| Crystal | Space group | Case | Method | Remark | Result |
|---|---|---|---|---|---|
| bixbyite In2O3 | Ia-3 | Mo on In's site, in its lowest form at each charge | DD-r2SCAN | not checked against measurements | V_rel (q = +1, E_F = VBM) -3.7 Å³; relaxation volume in charge state +1 with the Fermi level at the conduction band minimum 2.0 Å³ |
| amorphous oxide with a metal composition of In:Ga:Zn = 1:3:2 | - | O atom (of a hydroxyl; neighbours Ga at 1.89 Å (which has 5 O), Ga at 1.94 Å (5 O); H at 0.987 Å; 0.99 Å from the defect) at an O vacancy holding two H (charge +2; as one H on metal and a hydroxyl; the missing O was bonded to 1 Ga and 3 Zn; nearest metals Ga at 1.7 Å, Zn at 2.1 Å, Zn at 2.2 Å, Zn at 2.7 Å and Ga at 3.0 Å) | HSE06 on r2SCAN geometries | such values missed their lab check; a learned potential made the glass; includes a lasting rearrangement of the glass | ¹⁷O quadrupole coupling constant (C_Q) 7.89 MHz; quadrupolar asymmetry parameter η_Q 0.46 |
| low-cristobalite SiO₂(101) carrying 4.9 Si-H moieties per nm² | - | reaction Si-H* + SiMe3(NMe2) → Si-SiMe3* + HNMe2 (SiMe3(NMe2) = (dimethylamino)trimethylsilane), 1.63 nm² cell | optB88-vdW//r2SCAN+rVV10 | r2SCAN+rVV10 missed its lab check on barriers | E_a from the adsorbed state 1.81 eV; E_TS − E(separated reactants) 1.22 eV |
| isolated system of one neutral copper atom and one neutral platinum atom | - | lowest electronic state found, head-on collision, by centre-of-mass energy | scalar-relativistic ωB97M-V | not checked against measurements; lacks spin-orbit coupling, which matters here | distance of closest approach r_0 at E = 1 eV 1.807 Å; distance of closest approach r_0 at E = 3 eV 1.722 Å; distance of closest approach r_0 at E = 10 eV 1.559 Å; distance of closest approach r_0 at E = 30 eV 1.355 Å; distance of closest approach r_0 at E = 100 eV 1.103 Å |
| gaseous CaI | - | name: calcium monoiodide | B2GP-PLYP-D3(BJ)//ωB97X-D3(BJ) | not checked against measurements | vertical IE 6.00 eV; adiabatic ionisation energy 6.03 eV; EA_adiab 1.29 eV |
| amorphous InGaZnO4 | - | one He atom, at one cell's bottleneck, in a ring of 3 Ga, 1 Zn and 4 O atoms, centred 1.67 Å from the nearest atom of the undisturbed glass, closest contact He to O 2.05 Å | r2SCAN on r2SCAN+rVV10 geometries | not checked against measurements; a learned potential made the glass | energy barrier for permeation from the gas phase to the highest saddle point on the most favourable path through the glass 1.45 eV; diffusion activation energy E_D (maximum along the most favourable pathway through the glass, measured from the most stable site) 0.97 eV |
| GaCl₃ adsorbed on the Ir(111)(2×2)-O surface with O in fcc hollows at 1/4 ML | - | coverage 0.98 per nm², reacted: split into GaCl2 (on Ir) and Cl (on Ir), 1 Ga-Cl bond opened | rev-vdW-DF2 | not checked against measurements; counts from the monomer, though the vapour can be largely dimers; other products may be lower | energy of reactive adsorption from the gas phase, negative for exothermic adsorption -2.08 eV |
| Y–Y pair (neutral atoms, isolated) | - | lowest electronic state found, head-on collision, by centre-of-mass energy | scalar-relativistic Hartree-Fock | not checked against measurements | distance of closest approach r_0 at E = 1000 eV 0.645 Å; distance of closest approach r_0 at E = 3000 eV 0.4627 Å |
| one Au atom on free-standing pristine monolayer 1H-MoS2, at 4% biaxial tension | - | - | r2SCAN+rVV10 | this method missed its lab check | maximum binding energy over all sites, relative to the free atom (positive = bound) 1.07 eV; penetration transition-state energy vs. free atom 1.93 eV; lowest-energy-site energy with respect to bulk gold 2.74 eV; formation energy of the pass-through transition state, referenced to bulk Au 5.74 eV |
| non-crystalline HfO₂ with 6.7 surface OH groups per square nanometer | - | reaction [C6H13S]* + Hf(NMe2)4 → NMe2* + [C6H13S]Hf(NMe2)3 (Hf(NMe2)4 = tetrakis(dimethylamido)hafnium) at a full inhibitor layer of hexanethiol (bound by HexSH + OH* → C6H13S* + H2O; 4.2 per nm²), less one molecule per cell,, 1.19 nm² cell | ωB97M-V//r2SCAN+rVV10 | not checked against measurements; one patch of a glass that a learned potential made; the separated products may be too high | ΔE_r for non-interacting reactants going to non-interacting products 0.11 eV |
| F⁺ fragment ion production via e⁻ + SiFClI → SiClI + F⁺ + 2e⁻ in the gas phase | - | - | CCSD(T)//ωB97X-D3(BJ) | not checked against measurements | thermodynamic threshold (T = 0 K) 22.00 eV |
| hydrogen-terminated silicon (100)-(2×1) with one hydrogen atom at each end of every dimer | - | band of the Si-H stretch of SiH bonded to three Si (4 modes per cell) at the reacting site after the step Si-H* + MoCl5 → Si-MoCl4* + HCl, 1.2 nm² cell | PBEsol | not checked against measurements; the product may have lower forms | IR intensity per cell with the field normal to the surface 15 km/mol |
| amorphous oxide with a metal composition of In:Ga:Zn = 2:1:3 | - | In atom (bonded to 6 O at 2.08 to 2.41 Å), defect-free, quenched sample 1 | r2SCAN | such values missed their lab check, which had only other elements; a learned potential made the glass | ¹¹⁵In nuclear quadrupole coupling constant (C_Q) -257 MHz; quadrupolar asymmetry parameter η_Q 0.61 |
| the aqueous cleavage of the Si-O bond of Si(OH)2F-OSi(OH)3 (a cluster model of SiO2) by H3PO4 with H3O⁺ | - | 3 further explicit waters, etchant at 1 mol/L, its parts already together, associative path | ωB97M-V/C-PCM//B3LYP-D4 | this method missed its lab check; the change with temperature is unreliable | log10 of the Eyring rate constant per bond (s⁻¹) at 80 °C and 1 M preassociated etchant 1.7; log10 of the Eyring rate constant per bond (s⁻¹) at 160 °C and 1 M preassociated etchant 1.6 |
| am-Al₂O₃ with 7.2 F per nm² of surface | - | reaction Al(C2H5)2* + F* + Zn(C2H5)2(g) → Al(C2H5)3* + ZnF(C2H5)(g) at a top Al atom (originally bonded to 2 O and 2 F), 1.11 nm² cell | HSE06-D3(BJ)//r2SCAN+rVV10 | not checked against measurements; a state may be metastable; one patch of a glass that a learned potential made; the surface is metastable, as it has a lower form | reaction energy of the ligand uptake step 2.17 eV |
| SiC | P6₃mc | substitutional B on the Si site at the (3,1) single Shockley stacking fault on the (0001) plane, 4H polytype, Zhdanov numbers counted towards the Si face, charge -1 | r2SCAN (VASP) | not checked against measurements; uncertain by about 0.005 eV from the potential step across the fault | segregation energy (on the site nearest the fault plane, negative if bound, from the bulk's hexagonal site, from the side of the polar fault on which the guest's energy is lower) -0.014 eV; segregation energy (on the lowest site near the fault, negative if bound, from the bulk's hexagonal site, from the side of the polar fault on which the guest's energy is lower) -0.053 eV |